DFT results

ScAlN<sub>2</sub> (I4<sub>1</sub>/amd), (001)-oriented surface, 4.2 Å thick layer by WC (remark: doubtful: it includes the strain energy of another functional's geometry) -> surface energy 1.48 J/m²
α-cristobalite SiO<sub>2</sub> (P4<sub>1</sub>2<sub>1</sub>2), (001)-oriented surface, 10.6 Å thick layer by vdW-DF-cx (remark: doubtful: it includes the strain energy of another functional's geometry) -> surface energy 2.07 J/m² [observed: SiO2 (amorphous): mean surface energy 0.259 J/m² (296 K, heat of solution)]
InBi (P4/nmm), (100)-oriented surface, 9.9 Å thick layer by PET-OMat-S (machine-learned potential) -> surface energy 0.27 J/m²
Mg<sub>4</sub>TeSe<sub>3</sub> (R3m), (11-20)-oriented surface, 4.3 Å thick layer by SCAN (remark: doubtful: it includes the strain energy of another functional's geometry) -> surface energy 0.40 J/m²
Ag (R-3m), (11-20)-oriented surface, 7.2 Å thick layer by MACE-MPA-0 (machine-learned potential) -> surface energy 0.83 J/m² [observed: Ag (Fm-3m): mean surface energy 1.14 J/m² (crystal-vapor)]
lautite (CuAsS), (010)-oriented surface, 3.8 Å thick layer by DFT-r2SCAN (remark: doubtful: it includes the strain energy of another functional's geometry) -> surface energy 0.41 J/m²
beta-tin-type InSb, (100)-oriented surface, 11.6 Å thick layer by CHGNet 0.3.0 (machine-learned potential) -> surface energy 0.12 J/m²
fluorite-type LaH<sub>2</sub>, (111)-oriented surface, 9.7 Å thick layer by WC -> surface energy 0.75 J/m²
ZrTiSi<sub>2</sub> (Pmn2<sub>1</sub>), (100)-oriented surface, 7.4 Å thick layer by DFT-PBE (remark: doubtful: it includes the strain energy of another functional's geometry) -> surface energy 1.83 J/m²
GaAl<sub>4</sub>P<sub>3</sub>As<sub>2</sub> (Imm2), (100)-oriented surface, 5.9 Å thick layer by PET-OMAD-S (machine-learned potential) -> surface energy 0.92 J/m²
Cd<sub>3</sub>S<sub>2</sub>Se (P-3m1), (11-20)-oriented surface, 5.8 Å thick layer by DFT-PBEsol -> surface energy 0.77 J/m²
Rb<sub>2</sub>O (R-3m), (10-11)-oriented surface, 7.3 Å thick layer by DFT-PBEsol (remark: doubtful: it includes the strain energy of another functional's geometry) -> surface energy 0.21 J/m²
rock salt YBi, (110)-oriented surface, 11.0 Å thick layer by DFT-r2SCAN -> surface energy 1.05 J/m²
SrBaH<sub>4</sub> (P4/mmm), (101)-oriented surface, 10.6 Å thick layer by DFT-PBEsol (remark: doubtful: it includes the strain energy of another functional's geometry) -> surface energy 0.31 J/m²
Ga2AlBAs4 (P3m1), (11-20) surface, 9.6 Å film by PET-MAD-S 1.6 (machine-learned potential) -> surface energy 0.50 J/m²
HfZrO4 (C2/m), (100) surface, 5.9 Å film by DFT-PBEsol (remark: doubtful: it includes the strain energy of another functional's geometry) -> surface energy 1.14 J/m²
TiMoCoAu (P4mm), (110)-oriented surface, 9.0 Å thick layer by SevenNet-l3i5 (machine-learned potential) -> surface energy 1.64 J/m²
CuIn<sub>2</sub>PS<sub>2</sub> (I-4m2), (100)-oriented surface, 6.0 Å thick layer by PET-OMat-S (machine-learned potential) -> surface energy 0.55 J/m²
Ga<sub>2</sub>PAs (C2/m), (001)-oriented surface, 13.6 Å thick layer by DFT-PBE -> surface energy 0.92 J/m²
rock-salt ScN (Fm-3m), (001) surface, 11.3 Å film by DFT-PBE -> surface energy 1.18 J/m²
γ-CuI (F-43m), (110)-oriented surface, 10.6 Å thick layer by SevenNet-l3i5 (machine-learned potential) -> surface energy 0.10 J/m²
HfZrN2 (P-6m2), (11-20) surface, 6.3 Å film by DFT-PBEsol -> surface energy 2.78 J/m²
fluorite-type CoSi2 (Fm-3m), (111) surface, 12.2 Å film by WC (remark: doubtful: it includes the strain energy of another functional's geometry) -> surface energy 1.71 J/m²
rutile SnO<sub>2</sub> (P4<sub>2</sub>/mnm), (001)-oriented surface, 4.9 Å thick layer by DFT-PBE -> surface energy 1.90 J/m²